DFT results

| Crystal | Space group | System | Functional | Remark | Result |
|---|---|---|---|---|---|
| Si(111), with one H on each top Si atom | - | surface Si atom (bonded to 2 Si, and to 2 O and Ru of the adsorbate; 0.1 Å above the adsorbate-free surface's top heavy atom; one of 2 alike) beside reacted RuO4 (split into Ru (on Si), 2 × OH (with H from the slab, on Si) and 2 × O (on Si)), coverage 0.87 per nm² | r2SCAN on r2SCAN+rVV10 geometries | other products may be lower | Bader charge of Si (ground state) 1.01 e; Bader charge of Si (with the core hole, counting its charge) 0.57 e |
| 4H-SiC | P63mc, No. 186 | nitrogen–carbon complex (N_i–C_i), 4H polytype, charge -1, on the C site with 4 Si at 1.89 Å, atom: Si with 1 N at 1.71 Å and 3 C at 1.72 to 1.83 Å, 1.7 Å from the defect | r²SCAN | - | Bader charge of Si (ground state) 2.86 e; change in the Bader charge of Si (from the perfect crystal) 0.13 e |